{"compound": "tetragonal intermetallic SrScHfPt2", "space_group": "I-4m2, No. 119", "system": "(1 0 0) slab, 9.1 Å film", "method": "rev-vdW-DF2", "density of states within about 0.2 eV of the Fermi level [states/eV per atom]": 1.121}
{"compound": "rhombohedral intermetallic RuRh4", "space_group": "R-3m, No. 166", "method": "DFT (r2SCAN)", "density of states within about 0.2 eV of the Fermi level [states/eV per atom]": 1.152}
{"compound": "AuCuNi3Sn2", "space_group": "Cm", "system": "(010) surface, 5.9 Å film", "method": "hybrid DFT (HSE06)", "density of states within about 0.2 eV of the Fermi level [states/eV per atom]": 0.402}
{"compound": "L12-ordered AgCu3", "system": "(1 1 1) slab, 6.4 Å film", "method": "LDA (VWN)", "remark": "doubtful: the k-mesh, or the interpolation on it, may be too coarse", "density of states within about 0.2 eV of the Fermi level [states/eV per atom]": 0.573}
{"compound": "tetragonal intermetallic Zn2In3", "space_group": "P4/mbm, No. 127", "system": "(1 0 0) slab, 3.6 Å film", "method": "DFT (LDA)", "remark": "doubtful", "density of states within about 0.2 eV of the Fermi level [states/eV per atom]": 0.639}
{"compound": "cubic intermetallic NbW2Mo", "space_group": "F-43m, No. 216", "system": "(1 1 0) slab, 9.0 Å film", "method": "TASK", "remark": "doubtful", "density of states within about 0.2 eV of the Fermi level [states/eV per atom]": 0.568}
{"compound": "orthorhombic intermetallic Nb8Ir", "space_group": "Fmmm, No. 69", "system": "(0 0 1) slab, 13.7 Å film", "method": "DFT (r2SCAN)", "density of states within about 0.2 eV of the Fermi level [states/eV per atom]": 0.902}
{"compound": "tetragonal intermetallic MgLa2Y", "space_group": "P4mm, No. 99", "system": "(1 1 0) slab, 10.4 Å film", "method": "MS-B86bl", "density of states within about 0.2 eV of the Fermi level [states/eV per atom]": 1.360}
{"compound": "tetragonal intermetallic Nb2RhCo2", "space_group": "P4/mbm, No. 127", "system": "(1 0 0) slab, 10.1 Å film", "method": "BEEF-vdW", "density of states within about 0.2 eV of the Fermi level [states/eV per atom]": 1.020}
{"compound": "Ru3CuAl2", "space_group": "P-3m1", "system": "(10-10) surface, 7.3 Å film", "method": "rev-vdW-DF2", "density of states within about 0.2 eV of the Fermi level [states/eV per atom]": 0.739}
{"compound": "tetragonal intermetallic Zr2AuAl2", "space_group": "P4/mbm, No. 127", "system": "(1 0 0) slab, 19.7 Å film", "method": "HISS+SOC", "density of states within about 0.2 eV of the Fermi level [states/eV per atom]": 0.271}
{"compound": "TaRhAl2", "space_group": "P4/mmm", "system": "(110) surface, 12.4 Å film", "method": "HSEsol", "remark": "doubtful", "density of states within about 0.2 eV of the Fermi level [states/eV per atom]": 0.369}
{"compound": "Cu2NiAsS4", "space_group": "I-42m", "system": "(100) surface, 13.0 Å film", "method": "DFT-PBEsol", "density of states within about 0.2 eV of the Fermi level [states/eV per atom]": 0.498}
{"compound": "tetragonal intermetallic FePd2Cu", "space_group": "P4/mmm, No. 123", "method": "hybrid DFT (HSE06)", "density of states within about 0.2 eV of the Fermi level [states/eV per atom]": 0.309, "spin polarisation near the Fermi level [%]": -38.28, "largest spin moment on one atom [μB]": 3.558}
{"compound": "orthorhombic barium germanide Ba3Ge4", "space_group": "Immm, No. 71", "system": "(1 0 0) slab, 6.4 Å film", "method": "DFT-PBEsol", "density of states within about 0.2 eV of the Fermi level [states/eV per atom]": 0.593}
{"compound": "intermetallic TaPd2Zn", "system": "(110)-oriented film, about 8 Å thick, with Pt for the outermost Pd", "method": "hybrid DFT (HSE06)", "density of states within about 0.2 eV of the Fermi level [states/eV per atom]": 0.544}
{"compound": "tetragonal intermetallic MgIrZn", "space_group": "I4mm, No. 107", "system": "(1 1 0) slab, 4.4 Å film", "method": "DFT-PBEsol", "density of states within about 0.2 eV of the Fermi level [states/eV per atom]": 0.708}
{"compound": "tetragonal intermetallic V4W5", "space_group": "I4/mmm, No. 139", "system": "(1 1 0) slab, 13.0 Å film", "method": "vdW-DF", "density of states within about 0.2 eV of the Fermi level [states/eV per atom]": 0.790}
{"compound": "orthorhombic intermetallic TiNbMoCo", "space_group": "Imm2, No. 44", "system": "(0 1 0) slab, 6.4 Å film", "method": "DFT-PBEsol", "density of states within about 0.2 eV of the Fermi level [states/eV per atom]": 1.319}
{"compound": "monoclinic lanthanum silver silicide La2AgSi2", "space_group": "C2/m, No. 12", "method": "DFT-PBEsol", "density of states within about 0.2 eV of the Fermi level [states/eV per atom]": 0.630}
{"compound": "tetragonal intermetallic Ta4Rh", "space_group": "I4/m, No. 87", "system": "(1 1 0) slab, 15.1 Å film", "method": "MS1", "density of states within about 0.2 eV of the Fermi level [states/eV per atom]": 0.994}
{"compound": "Mg4In3", "space_group": "Immm", "system": "(110) surface, 7.8 Å film", "method": "MGGAC", "remark": "doubtful", "density of states within about 0.2 eV of the Fermi level [states/eV per atom]": 0.316}
{"compound": "CoPd3Ni4", "space_group": "I4/mmm", "system": "(100) surface, 3.7 Å film", "method": "DFT (r2SCAN)", "density of states within about 0.2 eV of the Fermi level [states/eV per atom]": 1.033, "spin polarisation near the Fermi level [%]": -65.37, "largest spin moment on one atom [μB]": 2.196}
{"compound": "orthorhombic intermetallic Pt3Ni2Al", "space_group": "Cmmm, No. 65", "system": "(0 1 0) slab, 17.4 Å film", "method": "hybrid DFT (HSE06)", "density of states within about 0.2 eV of the Fermi level [states/eV per atom]": 0.243, "spin polarisation near the Fermi level [%]": -11.50}